CNNbW [Pmm2], neutral C antisite on the N site (C_N), 32-atom host supercell, chemical potentials taken from the elemental phases by DFT-r2SCAN -> defect formation energy 1.25 eV
AgP4TiZn3 [P-43m], neutral Ti antisite on the P site (Ti_P), 36-atom host supercell, chemical potentials taken from the elemental phases by DFT-r2SCAN -> defect formation energy -2.78 eV
Hf2ZrTiS8 [P2/m], neutral S vacancy (next to 2 Hf and 1 Zr), 24-atom cell, from the pure elements by MACE-MPA-0+D3(BJ) (machine-learned potential) -> defect formation energy 3.44 eV
Co4MoW [F-43m], neutral Co antisite on the Mo site (Co_Mo), 24-atom host supercell, chemical potentials taken from the elemental phases by DFT-PBEsol -> defect formation energy 0.64 eV
2H-MoTe2 [P63/mmc], neutral Mo vacancy, 24-atom cell, Te-rich by rev-vdW-DF2 (remark: doubtful) -> defect formation energy 2.27 eV
GeN4Si2 [Imma], neutral vacant Si site (Va_Si) (6-fold site), 28-atom host supercell, chemical potentials taken from the elemental phases by DFT-PBEsol -> defect formation energy 9.22 eV
In4P3Sb [P-43m], neutral vacant In site (Va_In), 32-atom host supercell, chemical potentials taken from the elemental phases by DFT-r2SCAN -> defect formation energy 3.20 eV
CdI4Pb [R-3m], neutral vacant Cd site (Va_Cd), 24-atom host supercell, chemical potentials taken from the elemental phases by PET-OMat-S+D3(BJ) (machine-learned potential) -> defect formation energy 3.21 eV
Na2WO4 [Fd-3m], neutral Na-on-W antisite, 56-atom cell, from the pure elements by DFT (LDA) (remark: doubtful: it includes the strain energy of another functional's geometry) -> defect formation energy 15.95 eV
Mg4MnO5 [R-3m], neutral O vacancy (site 3 of 3), 40-atom cell, from the pure elements by DFT-PBE -> defect formation energy 6.62 eV
Ru2Si [Pnma], neutral vacant Ru site (Va_Ru) (site 2 of 2), Ru-rich case, periodic cell with 24 atoms by PW91 (remark: doubtful: it includes the strain energy of another functional's geometry) -> defect formation energy 1.28 eV
PdNb2O3S3 [Cm], neutral O vacancy (site 2 of 3), 27-atom cell, from the pure elements by DFT (LDA) -> defect formation energy 3.68 eV
zirconium silicon sulfide [P4/nmm], neutral vacant S site (Va_S), 24-atom host supercell, chemical potentials taken from the elemental phases by DFT-PBEsol -> defect formation energy 3.59 eV
hcp copper, neutral interstitial N atom (N_i), 36-atom host supercell, chemical potentials taken from the elemental phases by DFT-PBEsol (remark: doubtful) -> defect formation energy 1.52 eV
NbO5Ta [Pmc21], neutral O interstitial (O_i), 28-atom host supercell, chemical potentials taken from the elemental phases by DFT-PBE (remark: doubtful: it includes the strain energy of another functional's geometry) -> defect formation energy 1.42 eV
Hf2SSe2Te [P3m1], neutral S antisite on the Se site (S_Se) (site 1 of 2), 24-atom host supercell, chemical potentials taken from the elemental phases by r2SCAN+rVV10+SOC (remark: doubtful: it includes the strain energy of another functional's geometry) -> defect formation energy -0.45 eV